Computed values

## adsorbate-free Ru(0001), Zn atom (in CH3Zn; bonded to C, and to 3 Ru of the surface) of reacted ZnMe2 (split into CH3Zn (on Ru) and CH3 (on Ru)), coverage 0.99 × 10¹⁴ cm⁻²
RPBE ΔSCF on r²SCAN+rVV10 geometries results
remark: its lab check passed, but had no case like this; its calibration, in a metal, may not carry over; other products may be lower
Zn 2p3/2 core-level binding energy relative to E$_{F}$ (calibrated against one experimental peak): 1020.89 eV

## bare a-InGaZnO$_{4}$, surface Zn atom (bonded to 4 O; 1.8 Å below the adsorbate-free surface's top heavy atom) beside reacted GaEt3 (split into C4H10Ga (on O) and C2H5 (on Ga)), coverage 0.86 × 10¹⁴ cm⁻²
PBEsol ΔSCF on r²SCAN+rVV10 geometries results
remark: its lab check passed, but had no case like this; one small patch, and a learned potential made the glass; its calibration, in a metal, may not carry over; other products may be lower
E$_{B}$(Zn 2p3/2) (adsorbate-free surface E$_{vac}$ = 0, calibrated to one experimental line): 1027.38 eV

## hydroxylated wurtzite ZnO(0001) (5.6 bridging OH/nm²), surface Zn atom (bonded to 3 O, and to O of the adsorbate; 1.4 Å below the adsorbate-free surface's top heavy atom) beside the adsorbed product of the step OH* + CF3COOH → O2CCF3* + H2O, coverage 0.92 × 10¹⁴ cm⁻²
r²SCAN ΔSCF on r²SCAN+rVV10 geometries results
remark: its lab check passed, but had no case like this; the slab has an unscreened polarization field; the slab's own field lowers the top's lines by roughly 0.2 eV against the substrate's; its calibration, in a metal, may not carry over; the product may have lower forms
E$_{B}$(Zn 2p3/2) (adsorbate-free surface E$_{vac}$ = 0, calibrated to one experimental line): 1024.23 eV

## β-Si3N4(0001) with 6.0 NH2 and 6.0 NH per nm², Zn atom (bonded to 2 C, and to N of the surface) of intact adsorbed ZnMe2, coverage 0.67 per nm²
r²SCAN ΔSCF on r²SCAN+rVV10 geometries results
remark: its lab check passed, but had no case like this; its calibration, in a metal, may not carry over
E$_{B}$(Zn 2p3/2) (adsorbate-free surface E$_{vac}$ = 0, calibrated to one experimental line): 1025.48 eV

## H:Si$_{0.5}$Ge$_{0.5}$(100)-(2×1) with both atoms of every dimer singly H-terminated, Zn atom (in C2H5Zn; bonded to C, and to Ge of the surface) of reacted ZnEt2 (split into C2H5Zn (on Ge) and C2H5 (on Si)), coverage 0.82 × 10¹⁴ cm⁻²
PBEsol ΔSCF on r²SCAN+rVV10 geometries results
remark: its lab check passed, but had no case like this; one random arrangement of the alloy; its calibration, in a metal, may not carry over; other products may be lower
E$_{B}$(Zn 2p3/2) (adsorbate-free surface E$_{vac}$ = 0, calibrated to one experimental line): 1027.09 eV

## bare CoSi2(111), ending in a Si-Co-Si trilayer, Zn atom (in C2H5Zn; bonded to C, and to 3 Si and 2 Co of the surface) of reacted ZnEt2 (split into C2H5Zn (on Co and Si) and C2H5 (on Si)), coverage 0.91 per nm²
PBEsol ΔSCF on r²SCAN+rVV10 geometries results
remark: its lab check passed, but had no case like this; its calibration, in a metal, may not carry over; other products may be lower
Zn 2p3/2 core-level binding energy relative to E$_{F}$ (calibrated against one experimental peak): 1020.92 eV

## GaAs(110) (clean surface), Zn atom (in C2H5Zn; bonded to C, and to As of the surface) of reacted ZnEt2 (split into C2H5Zn (on As) and C2H5 (on Ga)), coverage 0.74 × 10¹⁴ cm⁻²
PBEsol ΔSCF on r²SCAN+rVV10 geometries results
remark: its lab check passed, but had no case like this; its calibration, in a metal, may not carry over; other products may be lower
E$_{B}$(Zn 2p3/2) (adsorbate-free surface E$_{vac}$ = 0, calibrated to one experimental line): 1027.20 eV

## gaseous diisopropylzinc (Zn(iPr)2), Zn atom (bonded to 2 C), isolated molecule
PBEsol ΔSCF on r²SCAN+rVV10 geometries results
remark: its lab check passed, but lacked some of these elements; its calibration, in a metal, may not carry over
Zn 2p3/2 ionization potential (IP, relative to vacuum, aligned to one experimental line): 1028.18 eV